Computed values

* atomic Si adsorbed on Ni-terminated δ-Ni2Si(100) (axes b < a < c) precovered with 13.4 Si per nm², 1.05 nm² cell: rev-vdW-DF2 net Bader charge on the adsorbate 0.18 e, work function change on adsorption 0.02 eV, highest harmonic wavenumber of the adsorbate 265 cm-1
* RuCl4 adsorbed on Ru(0001) already carrying 7.9 CO adsorbates per square nanometre, periodic surface cell of 1.02 square nanometres: rev-vdW-DF2 net Bader charge on the adsorbate -0.82 e, work function change on adsorption -0.10 eV, highest harmonic wavenumber of the adsorbate 398 cm-1
* CF3C(O)CHC(CF2)OH on the (001) face of Al/Cu-terminated η2-CuAl in the b < c < a setting: rev-vdW-DF2 (remark: some starts fell apart, so it may be short-lived) net Bader charge on the adsorbate -2.43 e, work function change on adsorption (one adsorbate per 1.48 nm²) 0.83 eV, highest harmonic wavenumber of the adsorbate 3120 cm-1
* SiMe3Cl adsorbed on Pt(111), with a quarter layer of O in fcc hollows (2×2), coverage 0.94 per nm², intact: r2SCAN+rVV10 (remark: at best metastable, as a reacted form is lower in r2SCAN+rVV10) net Bader charge on the adsorbate 0.13 e, work function change on adsorption -1.16 eV
* SiHMe3 adsorbed on GaN(0001), with OH on three in four of the top Ga atoms and H2O on the rest, intact molecule, surface coverage 0.95 nm^-2: r2SCAN+rVV10 (remark: the slab has an unscreened polarization field; the surface is metastable, as it has a lower form) net Bader charge on the adsorbate 0.00 e, vacuum level shift on adsorption 0.19 eV
* CC(O)CHC(CF2)O adsorbed on θ-CuAl2(101) (Al/Cu-terminated): rev-vdW-DF2 net Bader charge on the adsorbate -3.72 e, work function change on adsorption (one adsorbate per 1.41 nm²) 0.32 eV, highest harmonic wavenumber of the adsorbate 3096 cm-1
* SiH3 adsorbed on Mo(110) precovered with 2.3 (Cp) per nm², 1.75 nm² cell: rev-vdW-DF2 net Bader charge on the adsorbate -0.62 e, work function change on adsorption 0.19 eV, highest harmonic wavenumber of the adsorbate 2050 cm-1
* MoOCl4/Si-terminated Mo3Si(110) with an O precoverage of 14.8 nm⁻², periodic surface cell of 1.35 square nanometres: rev-vdW-DF2 (remark: the surface itself rearranges; an adsorbed state may be short-lived; only a state on top of the layer, and a chemisorbed one may have been missed; it may split as it lands; the layer has a lower arrangement that the search missed) net Bader charge on the adsorbate -0.09 e, work function change on adsorption 0.09 eV, highest harmonic wavenumber of the adsorbate 1012 cm-1
* InMe3 adsorbed on Cu(100), with half a layer of Cl in fourfold hollows (c(2×2)), intact molecule, surface coverage 0.99 nm^-2: r2SCAN+rVV10 net Bader charge on the adsorbate 0.01 e, work function change on adsorption 0.11 eV
* Al(C2H5)3/Al-terminated Al3Ti(110) with an F precoverage of 12.9 nm⁻², periodic surface cell of 1.4 square nanometres: rev-vdW-DF2 (remark: the surface itself rearranges; the search may have missed a lower arrangement of the layer; may include a further rebuilding of the surface) net Bader charge on the adsorbate 0.09 e, work function change on adsorption 0.02 eV, highest harmonic wavenumber of the adsorbate 3033 cm-1
* NF3 adsorbed on aminated monoclinic HfO2(001), with 3.8 bridging NH2 and 3.8 bridging OH per nm², coverage 0.95 per nm², intact: r2SCAN+rVV10 (remark: the surface is metastable, as it has a lower form; at best metastable, as a reacted form is lower in r2SCAN+rVV10) net Bader charge on the adsorbate -0.03 e, vacuum level shift on adsorption -0.07 eV
* Ni(CH2CHCH2)Cp adsorbed on Si-terminated NiSi2(111) precovered with 5.2 H per nm², periodic surface cell of 1.15 square nanometres: rev-vdW-DF2 net Bader charge on the adsorbate -0.57 e, work function change on adsorption -0.80 eV, highest harmonic wavenumber of the adsorbate 3158 cm-1
* CH2CHNCH adsorbate on NiAl(100), Al-terminated: rev-vdW-DF2 net Bader charge on the adsorbate -2.17 e, work function change on adsorption (one adsorbate per 1.0 nm²) -0.21 eV, highest harmonic wavenumber of the adsorbate 3120 cm-1
* SiCl4* on Si-terminated C54-TiSi2(111) with 3.7 preadsorbed CH3CH(CH3)O* per nm², periodic surface cell of 1.36 square nanometres: rev-vdW-DF2 (remark: the surface itself rearranges) net Bader charge on the adsorbate -0.03 e, work function change on adsorption 0.08 eV, highest harmonic wavenumber of the adsorbate 587 cm-1
* C adatom on Si-terminated tetragonal WSi2(112) at a CO precoverage of 9.6 nm⁻², periodic surface cell of 1.24 square nanometres: rev-vdW-DF2 (remark: the surface itself rearranges; the layer rearranges into a lower form than its reference; an adsorbed state may be short-lived; the layer has a lower arrangement that the search missed; the search may have missed a lower arrangement of the layer; may include a further rebuilding of the surface; the layer is metastable) net Bader charge on the adsorbate -2.43 e, work function change on adsorption -0.35 eV, highest harmonic wavenumber of the adsorbate 760 cm-1
* CoCp2 adsorbed on fluorinated bixbyite In2O3(111), with 3.4 bridging F per nm², coverage 0.56 per nm², intact: r2SCAN+rVV10 (remark: a self-trapped state could be lower; the gap nearly closes, so it's sensitive to the cell and method; a bond of the surface opens) net Bader charge on the adsorbate 0.91 e, vacuum level shift on adsorption -2.26 eV, magnitude of the adsorbate's Hirshfeld spin moment 0.00 μB
* CH3CHI/Rh(111) precovered with hfac at a density of 1.3 nm⁻², 1.57 nm² cell, hfac: hexafluoroacetylacetonate: rev-vdW-DF2 net Bader charge on the adsorbate 0.20 e, work function change on adsorption -0.49 eV, highest harmonic wavenumber of the adsorbate 2973 cm-1
* adsorbed OH on CoAl(110) (mixed Al/Co termination, O precoverage 13.2 nm⁻²), periodic surface cell of 0.91 square nanometres: rev-vdW-DF2 (remark: the surface itself rearranges; the layer rearranges into a higher form than its reference, and a lower one may exist; an adsorbed state may be short-lived; may include a further rebuilding of the surface) net Bader charge on the adsorbate -0.84 e, work function change on adsorption -0.65 eV, highest harmonic wavenumber of the adsorbate 3716 cm-1
* Al/Ru-terminated RuAl(110) with adsorbed CH3C(CH)O: rev-vdW-DF2 net Bader charge on the adsorbate -1.15 e, work function change on adsorption (one adsorbate per 1.01 nm²) -0.52 eV, highest harmonic wavenumber of the adsorbate 3040 cm-1
* Pt(MeCp)Me3 adsorbed on fluorinated rutile SnO2(110), with 4.7 terminal F and 4.7 bridging F per nm², intact molecule, surface coverage 0.78 nm^-2: r2SCAN+rVV10 (remark: the gap nearly closes, so it's sensitive to the cell and method) net Bader charge on the adsorbate 0.77 e, vacuum level shift on adsorption -3.00 eV, magnitude of the adsorbate's Hirshfeld spin moment 0.76 μB
* MoI4 on Si-terminated tetragonal MoSi2(112) with 4.0 N(CH3)2 nm⁻² preadsorbed, periodic surface cell of 1.24 square nanometres: rev-vdW-DF2 (remark: it may split as it lands) net Bader charge on the adsorbate -0.23 e, work function change on adsorption 0.84 eV, highest harmonic wavenumber of the adsorbate 249 cm-1
* Mo(CO)6 adsorbed on hydroxylated wurtzite ZnO(0001), with 5.6 bridging OH per nm², coverage 0.92 per nm², intact: r2SCAN+rVV10 (remark: the slab has an unscreened polarization field; a bond of the surface opens) net Bader charge on the adsorbate -0.31 e, vacuum level shift on adsorption 2.16 eV